Calculated properties

compound, space group, case, functional, Seebeck coefficient calculated with AMSET at 900 K and a hole concentration of 10¹⁹ cm⁻³ [μV K⁻¹], peak thermoelectric power factor (PF) for holes calculated with AMSET at 900 K [μW/(cm K²)], AMSET best-axis power factor S²σ at optimal hole doping at 900 K [μW/(cm K²)], AMSET peak σS² along the most favorable axis divided by σS² along the least favorable axis at equal p-type doping and 900 K, "dimensionless figure of merit at 900 K, optimized over hole concentration, for an assumed phonon thermal conductivity"
Ag2ZnIn2S5, C222_1, "temperature: 900, bands: hse06, carriers: holes, doping: 19", "AMSET without the carriers' screening of phonons (r²SCAN's bands fitted to HSE06's, with spin-orbit coupling)", 549, 7.0, 9.1, 2.4, 0.52